Simulation summary

| formula | symmetry | case | method | remark | result |
|---|---|---|---|---|---|
| amorphous SiO2 with 4.1 OH per nm² | - | band of the rock of CH2 bonded to two C (mixed with the rock of CH2 bonded to C and N; the higher in wavenumber of 2 such; 2 modes per cell) at the reacting site after the step O-H* + SiMe3(NC4H8) → O-SiMe2(NC4H8)* + CH4, 1.5 nm² cell | r2SCAN+rVV10 | not checked against measurements; one small patch, and a learned potential made the glass; the product may have lower forms | infrared band strength per cell for out-of-plane polarisation 0.9 km/mol |
| HfZrO4 | Pc | W on Hf's site next to interstitial H, polar orthorhombic phase, Hf and Zr in alternate (001) planes, charge -2, spin 1/2, about C1 symmetry, nucleus: W with 1 H at 1.71 Å, 6 O at 2.06 to 2.29 Å and 1 Zr at 2.91 Å, part of the defect and with the most spin | hybrid DFT (HSE06) | transition-metal guests' couplings missed their lab check; the orbital term is left out, and may be large; the isotropic part lacks core polarization; in a test radical the isotropic part was over 25% off the all-electron value | anisotropic ¹⁸³W hyperfine coupling constant b (A∥ = a + 2b) 23.0 MHz |
| monoclinic HfO₂ | - | Sr_Hf–Ti_Hf complex, charge -1, spin 1/2, about C1 symmetry, nucleus: Ti with 6 O at 1.84 to 2.17 Å, part of the defect, 2.85 Å from the atom with the most spin | PBEsol on HSE06 geometries | transition-metal guests' couplings missed their lab check; this charge is never the stable one | ⁴⁷Ti isotropic hyperfine coupling constant 1.90 MHz; dipolar hyperfine constant T for ⁴⁷Ti (A∥ = a_iso + 2T) -0.26 MHz |
| Ga₂O₃ in the amorphous state | - | O atom (neighbours Ga at 1.83 Å (which has 4 O), Ga at 1.94 Å (5 O), Ga at 2.09 Å (5 O); 1.63 Å from the defect) at an O vacancy (charge +2; the missing O was bonded to 3 Ga; nearest metals Ga at 1.9 Å, Ga at 1.9 Å, Ga at 2.0 Å, Ga at 3.1 Å and Ga at 3.2 Å) | DFT (r2SCAN) | not checked against measurements; a learned potential made the glass; without the cell's charged background, about 0.2 eV higher per unit of positive charge; with the core hole its sign may differ | O 1s XPS binding energy shift (initial-state approximation) referenced to the mean of all O sites in the defect-free film 0.65 eV; initial-state chemical shift of the O 1s XPS binding energy from the same atom's defect-free value 0.76 eV |
| acetic acid adsorbed on fluorinated rutile GeO2(110), with 5.6 terminal F and 5.6 bridging F per nm² | - | coverage 0.93 per nm², intact | rev-vdW-DF2//r2SCAN+rVV10 | not checked against measurements; depends on the slab's thickness; at best metastable, as a reacted form is lower in r2SCAN+rVV10 | adsorption energy (negative if bound) -0.42 eV |
| gaseous SnF4(NCMe) | - | name: (acetonitrile)tetrafluorotin | binary-encounter-Bethe (BEB) theory on G0W0 levels//ωB97X-D3(BJ) | not checked against measurements | electron energy at which the ionization cross section peaks 99 eV |
| pristine Ir(111) | - | ordered monolayer of the phosphonic acid C6H2F5O3P (R-PO(OH)2 → RPO3H* + ½ H2, R = pentafluorophenyl), 2.62 molecules per nm², 1 per cell | BEEF-vdW on rev-vdW-DF2 geometries | this kind of calculation missed its lab check; such changes were mostly too negative | work function difference (coated minus uncoated) -0.50 eV |
| gas-phase dissociative ionization e⁻ + CoCp(NMe3) → CoCp⁺ + NMe3 + 2 e⁻ | - | - | r2SCAN-D4//ωB97X-D3(BJ) | not checked against measurements | minimum energy thermochemically required for the reaction at 0 K 8.30 eV |
| InGaZnO₄ (amorphous, low density, 4.75 g/cm³) | - | O atom (neighbours Ga at 1.85 Å (which has 4 O), In at 2.13 Å (6 O), In at 2.21 Å (4 O); 4.09 Å from the defect) at interstitial H (charge 0; as a hydroxyl; nearest metals Ga at 2.4 Å, Zn at 2.6 Å, In at 2.7 Å, Ga at 3.2 Å and Zn at 3.2 Å) | DFT (r2SCAN) | a learned potential made the glass; it may ionize in a larger cell | s-orbital spin population in the atom's PAW sphere 0.006 electrons; p-orbital spin population in the atom's PAW sphere 0.032 electrons |
| CoSi | P213 | He trapped at a vacancy of Si | DFT (r2SCAN) | not checked against measurements | base-10 logarithm of the number of vacancies per host atom needed to bind half of the helium atoms at 100 °C -53.9; base-10 logarithm of the number of vacancies per host atom needed to bind half of the helium atoms at 400 °C -29.8; base-10 logarithm of the number of vacancies per host atom needed to bind half of the helium atoms at 800 °C -18.6 |
| amorphous ternary oxide containing indium and gallium in a mole ratio of 2 to 1 | - | O atom (bonded to 4 In; 4.00 Å from the defect) at interstitial H (charge +1; as a hydroxyl; nearest metals In at 2.4 Å, In at 2.4 Å, In at 3.0 Å, Ga at 3.1 Å and Ga at 3.1 Å) | DFT (r2SCAN) | not checked against measurements; a learned potential made the glass; without the cell's charged background, about 0.2 eV higher per unit of positive charge; with the core hole its sign may differ | O 1s XPS binding energy shift (initial-state approximation) referenced to the mean of all O sites in the defect-free film 0.31 eV; initial-state chemical shift of the O 1s XPS binding energy from the same atom's defect-free value -0.03 eV |
| protonolysis reaction GeCl₃OCH₃(g) + CH₃OH(g) → GeCl₂(OCH₃)₂(g) + HCl(g) | - | - | PW6B95-D3(BJ)//ωB97X-D3(BJ) | - | ΔH of reaction at 298 K 21.8 kJ/mol |
| cubic Y₂O₃ | - | substitutional vanadium on the yttrium site, on the Y site with 6 O neighbours at a mean 2.28 Å, net spin 2 μB at charge 0 and 3 μB at charge -1 | DD-r2SCAN | such barriers missed their lab check, and real ones can be far lower | classical electron-capture energy barrier from the crossing of the configuration-coordinate curves, initial charge 0 0.14 eV; Eb (Marcus), electron capture, q = 0 0.12 eV |
| Ag | #225 | diffusion of interstitial nitrogen | r2SCAN + harmonic transition-state theory | this method missed its lab check on diffusivities | log₁₀ D (D in m²/s) at 100 °C -14.9; log₁₀ D (D in m²/s) at 400 °C -11.1; log₁₀ D (D in m²/s) at 800 °C -9.3; activation energy for diffusion from the Arrhenius slope at 400 °C 0.64 eV; log₁₀[D₀/(m² s⁻¹)] at 400 °C -6.3 |
| Si on C's site near the interface of SiO2 on 4H-SiC(1-100) | - | 0.7 Å into the 4H-SiC from interface 1, at a site bonded to 4 Si | HISS | one site in one model; includes a wider rearrangement of the stack; a charge may be bound only by the small cell; the same calculation in HSE06 missed its lab check | Et − Ev (+1/0), 4H-SiC 0.91 eV |
| H_O (one H on an O site) in amorphous In-Sn-Zn oxide with In:Sn:Zn = 4:1:1 | - | mean over sites | HSE06 (relaxed in HSE06) | a learned potential made the glass; not checked against measurements; in r2SCAN it would probably ionise first at some sites | lowest Em for one H jump from metal to metal, charge +1 1.49 eV; lowest Eb, metal-bound H → OH, single hop, charge +1 0.97 eV |
| Ga1 N1 | - | B_Ga–Mn_Ga complex, charge +2, Cs symmetry, local vibrational mode: the 2nd highest of 8 found about its light atoms | RPBE at r2SCAN's lattice | - | harm. freq. 933 cm^-1 |
| β-Si₃N₄(0001) with NH₂ and NH coverages of 6.0 and 6.0 nm⁻² | - | band of the N-C stretch of CH2 bonded to C and N (mixed with the N-C stretch of CH3 bonded to N; the higher in wavenumber of 2 such; 3 modes per cell) at the reacting site after the step N-H* + Hf(NEtMe)4 → N-Hf(NEtMe)3* + HNEtMe, 1.5 nm² cell | DFT (PBEsol) | not checked against measurements; the product may have lower forms; rough, from few k-points | IR band intensity per simulation cell (sum over both field directions parallel to the surface) 180 km/mol |
| ordered ZnSe₀.₂₅S₀.₇₅ | #215 | point defect Cu_Zn, an ordered alloy | DD-RSH-CAM | less sure for a partly filled d or f shell; this method missed its lab check | ε(0/1-) − Ev 2.11 eV; Ec − ε(0/1-) 1.60 eV |
| sapphire (Al₂O₃) | - | C_Al–Zn_Al complex, charge +3, spin 3/2, about C3 symmetry, nucleus: Al with 6 O at 1.81 to 1.98 Å, 1.94 Å from the atom with the most spin, mean of 3 alike | PBEsol on HSE06 geometries | a state with opposed spins is lower; the ground state is unsure | ²⁷Al CQ 7.47 MHz; spin density integrated over the atom's Voronoi cell -0.004 electrons |
| gas-phase dissociative ionization e⁻ + Hf(NMe2)3(OSiH3) → Hf(NMe2)2(OSiH3)⁺ + NMe2 + 2 e⁻ | - | - | B2GP-PLYP-D3(BJ)//ωB97X-D3(BJ) | not checked against measurements | minimum energy thermochemically required for the reaction at 0 K 9.78 eV |
| Pca2_1 Hf₀.₅Zr₀.₅O₂(111) ferroelectric capacitor with Rh(111) electrodes under short-circuit boundary conditions | - | 6 cation planes thick, ordered alloy, fcc Rh strained to fit the film, abrupt single-domain model, polarization counted from cubic fluorite, with 1/2 O removed for each outermost cation at its top interface, at the bottom electrode | PBEsol on r2SCAN+rVV10 geometries | the same calculation in r2SCAN+rVV10 missed its lab check; includes any change in the interface's bonding | electron barrier change ΔΦn upon polarization switching (away from the electrode minus toward it) -0.13 eV |
| ordered Ga₀.₅Al₀.₅Sb | #115 | point defect Ir_Al, an ordered alloy, with the pure elements as reservoirs | hybrid DFT (HSE06) | a hybrid suits this metal reservoir poorly; not checked against measurements | defect formation energy at the valence band maximum (q = -1) 2.83 eV; defect formation energy at the valence band maximum (q = -2) 3.88 eV |
| amorphous ternary oxide containing gallium and zinc in a mole ratio of 2 to 1 | - | O atom (bonded to 2 Ga and 1 Zn; 3.73 Å from the defect) at an O vacancy holding one H (charge -1; as H on metal; the missing O was bonded to 2 Ga and 2 Zn; nearest metals Ga at 1.6 Å, Ga at 2.1 Å, Zn at 2.4 Å, Zn at 3.3 Å and Zn at 3.4 Å) | LAK on r2SCAN geometries | such values missed their lab check; a learned potential made the glass; metals trap two of the electrons; includes a lasting rearrangement of the glass | ¹⁷O quadrupole coupling constant (C_Q) 4.36 MHz |